Simulation summary

Within PBE+U, Mn2CrVO6 (P21/m) is found to have a cell length a of 5.184 angstrom, a lattice parameter b of 7.492 angstrom, a c lattice constant of 5.335 angstrom and a β (conventional cell) of 90.50 °.